| Crystal | System | Theory | Remark | Result |
|---|---|---|---|---|
| clean α-Al2O3(0001) surface | S atom (bonded to C, and to Al of the surface) of intact adsorbed COS, adsorbate coverage of 0.73 per nm² | r²SCAN+rVV10 | - | bond length S-C 1.72 Å; bond length S-Al (to the surface) 2.29 Å; height above the adsorbate-free surface's top heavy atom 2.6 Å |
| clean Ti(0001) surface | S atom (in C2H5S; bonded to C, and to 4 Ti of the surface) of reacted EtSH (split into C2H5S (on Ti) and H (on Ti)), adsorbate coverage of 0.84 per nm² | r²SCAN+rVV10 | other products may be lower | bond length S-C 1.85 Å; shortest bond length S-Ti (to the surface) 2.37 Å; longest bond length S-Ti (to the surface) 2.76 Å; height above the adsorbate-free surface's top heavy atom 1.6 Å |